First-principles data

With mBEEF, we obtain for orthorhombic FeGeMn (0 1 0) [Pmmn] (slab thickness = 9.4 Å) a work function Φ of 4.5 eV. With sX-LDA, we obtain for orthorhombic AsMgSb [Cmc2₁] a calculated band gap E_g of 0.0 eV. With r²SCAN, we obtain for Cl substituting for S in FeSeS [P21/c] (1 in 8) a length of lattice vector a of 5.825 Å, a unit-cell parameter b of 5.605 Å, a cell parameter along the c axis of 5.816 Å, an average distance from the dopant site to its 4 nearest neighbors of 2.401 Å and an atomic volume change ΔΩ/Ω_0 of 1.548 %. Calculations on substitutional Ga on the Zn site (Ga_Zn) (site 1 of 5) in trigonal CdSSe₅Zn₅ [P3m1] (1 out of 15) with DD-r2SCANH (remark: doubtful) yield a M_tot per cell of 0.500 μB and a largest local magnetic moment (spin contribution) of 0.151 μB. With HSEsol, we obtain for a neutral W-on-Mo antisite (W_Mo) in orthorhombic CoMoRu₅W [Amm2] (32-atom supercell) an electronic density of states near the Fermi level (within about 0.4 eV) of 0.608 states/eV per atom. With HSE06, we obtain for the (100) surface of K2NaNbO4 [I-4] (5.7 Å film) an electron affinity χ of 0.7 eV. With r2SCAN+rVV10, we obtain for tetragonal FeHf₄Zn [P4/mmm] a calculated band gap E_g of 0.0 eV. With HSE06, we obtain for substitutional P on the Te site (P_Te) in stannite-type CdCu₂SnTe₄ (1 out of 16) (remark: doubtful: it includes the strain energy of another functional's geometry) a ΔE_sub of 1.3 eV. Calculations on substitutional P on the O site (P_O) in tetragonal BaCu₂O₂ [I4₁/amd] (1 out of 12) with PBEsol (remark: doubtful: it relaxed to a cell whose proportions differ from the given one's by over 8%) yield a M_tot per cell of 1 μB and a largest local magnetic moment (spin contribution) of 0.180 μB. With HSE06, we obtain for tetragonal NpS₂ (0 0 1) [P4/nmm] (slab thickness = 22.4 Å) an electronic density of states near the Fermi level (within about 0.2 eV) of 0.233 states/eV per atom, a spin polarisation of the electronic states near the Fermi level of 35.51 % and a largest local magnetic moment (spin contribution) of 3.518 μB. With r2SCAN+SOC, we obtain for monoclinic Ag₂Ga₉Mg₃ (1 0 0) [C2/m] (slab thickness = 12.0 Å) (remark: doubtful) an electronic density of states near the Fermi level (within about 0.2 eV) of 0.316 states/eV per atom. Calculations on tetragonal AuPt (0 0 1) [P4/nmm] (slab thickness = 8.1 Å) with PBEsol yield a ⟨d_NN⟩ of 2.783 Å, a distance between the top and bottom atomic planes of the slab of 5.974 Å and a minimum interatomic distance of 2.764 Å. Calculations on hexagonal Ge₃HfLa (112̄0) [P6₃/mmc] (slab thickness = 6.4 Å) with PBEsol yield an E_surf of 1.4 J/m². With HSE06, we obtain for substitutional Sc on the Ta site (Sc_Ta) in tetragonal tantalum phosphide (TaP) [I4₁md] (1 out of 18) a calculated gap between the highest occupied and lowest unoccupied levels of 0.000 eV. With PBEsol, we obtain for Mo substituting for V in VInF3 [Pm-3m] (1 in 6) (remark: doubtful) a largest local magnetic moment (spin contribution) of 2.308 μB. Calculations on the (001) surface of MgHf2S4 [C2/m] (5.5 Å film) with WC yield an electronic density of states near the Fermi level (within about 0.2 eV) of 0.662 states/eV per atom.